First-principles data

formula & space group & theory & remark & result \\
\hline
tetragonal Ti2MnAu2CoAl2 & P-4m2, no. 115 & DFT-r2SCAN & doubtful & net magnetization 0.24 μB/atom \\
monoclinic Ti6C5O & C2/m, no. 12 & DFT-PBEsol & - & average DOS within approximately ±0.4 eV of the Fermi level 0.274 states/eV per atom \\